Formula & Symmetry & Case & Method & Remark & Result \\
\hline
gas-phase dissociative electron attachment e⁻ + ZnMe(Me-amd) → ZnMe⁻ + Me-amd & - & Me-amd: N,N'-dimethylacetamidinato & PBE0-D3(BJ)//ωB97X-D3(BJ) & not checked against measurements & thermochemical threshold energy at 0 K 2.77 eV \\
α-alumina & - & Cu$_{\mathrm{Al}}$ defect, charge 0, spin 1, about C3 symmetry, nucleus: O with 4 Al at 1.85 to 1.98 Å, 4.18 Å from the atom with the most spin, mean of 3 alike & HSE06 & - & isotropic ¹⁷O hyperfine coupling a -1.62 MHz; axial ¹⁷O hyperfine coupling b (A∥ = a + 2b) -0.81 MHz; quadrupole coupling eQVzz/h of ¹⁷O 2.36 MHz; field-gradient asymmetry η 0.54; net spin on the atom (in its Voronoi cell) 0.008 electrons; net p spin on the atom (in its PAW sphere) 0.007 electrons \\
IrAl & No. 221 & free-standing (110) nanofilm (thickness 1.06 nm), slab of 5 atomic layers, ordered Cl adlayer (7.9 atoms/nm²) on the top surface, 300 K, transport along [001], projected onto atomic spheres & r2SCAN & the adsorbed atoms are so close that they probably repel and overlap & share of the ballistic conductance (on the adsorbed Cl) 2.0 %; share of the ballistic conductance (layer 1 from the top, Al/Ir) 17.4 %; share of the ballistic conductance (layer 2 from the top, Al/Ir) 17.2 %; share of the ballistic conductance (layer 3 from the top, Al/Ir) 14.4 %; share of the ballistic conductance (layer 4 from the top, Al/Ir) 19.2 %; share of the ballistic conductance (layer 5 from the top, Al/Ir) 29.8 % \\
As-terminated In$_{0.5}$Ga$_{0.5}$As(001) capped with Al$_{2}$O$_{3}$ & - & As atom (bonded to 1 Ga at 2.49 Å, 1 As at 2.50 Å and 1 In at 2.63 Å; 0.0 Å from the defect's centre; 1.0 Å into the In0.5Ga0.5As from the interface) at an As dangling bond (backed by one As, one Ga and one In) (charge -1; 1.0 Å into the In0.5Ga0.5As from the interface) in a stack & HSE06 ΔSCF & atoms' shifts narrowly missed their lab check; one small model of the interface; the alloy is an ordered stand-in & core-level As 3d binding-energy shift (relative to the mean line inside the In0.5Ga0.5As without the defect) -0.21 eV \\
wurtzite-type BeO & - & stress-free, single domain & LDA & not checked against measurements & piezoelectric constant d33 1.1 pm/V; piezoelectric constant d31 -0.6 pm/V; piezoelectric constant d15 -0.8 pm/V; piezoelectric constant d33,f of a clamped film (along c) 0.89 pm/V \\
(NH)_S defect in isolated 1L 1T-SnS$_{2}$ & - & - & rev-vdW-DF2 & not checked against measurements & formation energy when neutral (from N2 gas, H2 gas and α-S) 0.34 eV \\
an adlayer of EtCp on Ni-terminated δ-Ni2Si(100) (axes b < a < c) & - & 1.57 nm² cell & rev-vdW-DF2 & - & work function (2.5 per nm²) 4.04 eV; mean Bader charge per adsorbate (2.5 per nm²) -0.32 e; work function (3.8 per nm²) 4.01 eV; mean Bader charge per adsorbate (3.8 per nm²) -0.35 e \\
SiOCH model surface of methylated a-SiO$_{2}$ (2.8 Si-CH$_{3}$/nm², 1.4 OH/nm²) & - & reaction nPrCOOH → C4H7O2* + H* (by O-H scission, opening one of the surface's Si-O bonds; nPrCOOH = butanoic acid), 1.45 nm² supercell & optB88-vdW//r2SCAN+rVV10 & not checked against measurements; one patch of a glass that a learned potential made; the slab may have a lower form & reaction energy (from the separated reactants to the adsorbed products) -0.06 eV \\
HI adsorbed on Ni(111) & - & - & rev-vdW-DF2 & some starts fell apart, so it may be short-lived & zero-point energy change on adsorption 0.02 eV; net Bader charge on the adsorbate 0.13 e; work function change on adsorption (one adsorbate per 0.85 nm²) -0.80 eV; highest harmonic wavenumber of the adsorbate 1820 cm-1 \\
gas-phase dissociative electron attachment e⁻ + c-C3F6O → C2F3O⁻ (SMILES F[C]1OC1(F)F) + CF3 & - & parent molecule: hexafluoropropylene oxide & CCSD(T)//ωB97X-D3(BJ) & not checked against measurements & thermochemical threshold energy at 0 K 1.80 eV \\
gaseous MoCl2(NH2)⁺ & - & triplet, cation of: amidodichloromolybdenum & r2SCAN-D4//ωB97X-D3(BJ) & the singlet is spin-contaminated, so the true gap is probably about twice this & electronic energy of the singlet relative to the triplet 0.23 eV \\
rutile-phase TiO$_{2}$ containing 2 Al in place of Ti and 1 vacant O site per 16 formula units & - & lowest-energy configuration found, (110) film under +1% biaxial strain, space group Cm, ideal rutile axes with a ≤ b, single domain at 0 K and constant strain & PBEsol & the same calculation in r2SCAN+rVV10 missed its lab check; the rutile cell can't hold a distortion that may lower it; for one orientation of the dopants; the cell is polar, so this may be a frozen ferroelectric's response; undoped rutile TiO2 comes out much too soft & permittivity between fields of ±1 MV/cm (normal to the film) 70.8; polarization induced by 1 MV/cm (normal to the film, in the stiffer sense) 6.14 μC/cm²; energy density stored at 1 MV/cm (normal to the film, in the stiffer sense) 3.04 J/cm³ \\
(Ca, Hf)-codoped w-Al$_{0.75}$Sc$_{0.25}$N with Ca on 8.33% and Hf on 8.33% of cation sites & - & no applied stress, one SQS realization with cell contents Al$_{28}$Sc$_{12}$Hf$_{4}$Ca$_{4}$N$_{48}$ & r2SCAN+rVV10 & not checked against measurements & lattice constant a 3.332 Å; lattice constant c 5.020 Å \\
gas-phase dissociative ionization e⁻ + CH2tBu → Me2C=CH2 + CH3⁺ + 2 e⁻ & - & parent molecule: neopentyl radical & r2SCAN-D4//ωB97X-D3(BJ) & not checked against measurements & thermochemical threshold energy at 0 K 10.99 eV \\
pair of neutral S and Hf atoms in vacuum & - & most stable electronic state found within the spin-unrestricted approach & scalar-relativistic Hartree-Fock & unlike r2SCAN's & net number of unpaired spins (0.25 Å apart) 2; net number of unpaired spins (1 Å apart) 4; net number of unpaired spins (1.1 Å apart) 4; net number of unpaired spins (1.3 Å apart) 4 \\
wurtzite GaN with Sr on 4.17% of the cation sites and Zr on 4.17% of the cation sites & - & stress-free, one quasi-random Ga44Sr2Zr2N48 cell & r2SCAN+rVV10 & not checked against measurements & lattice constant a 3.229 Å; lattice constant c 5.217 Å \\